Simulation summary

We ran r²SCAN on the (100) surface of MgLaIrSi2 [I-4m2] (8.2 Å film) and found that its surface energy is 1.4 J/m2. When BaSrCaRuO6 [F-43m] is calculated with HSEsol (remark: not the ground state; doubtful: the cell and its end members may not have kept one structure), the energy of mixing from Ba2CaRuO6 and Sr2CaRuO6 in the Fm-3m structure is 3.052 meV/atom. When a (010)-oriented In2PAs surface [Pmn2_1] (17.0 Å thick film) is calculated with HSE06, the surface energy is 0.5 J/m2. When Ga substituting for In (6-fold site) in CsIn3 [F222] (1 in 18) is calculated with HSE06, the computed gap between filled and empty levels is 0.189 eV.